Computed values

- MgZnHfSnO6 (R3), +2.4% uniaxial strain along [0001]: PET-MAD-S 1.6 (machine-learned potential) ΔE vs. the undeformed cell 4.105 meV/atom, uniaxial tensile stress (negative in compression) 4.851 GPa
- NiRh2O4 (Fd-3m): SevenNet-l3i5 (machine-learned potential) (remark: not the ground state) V/N 11.4 A^3/atom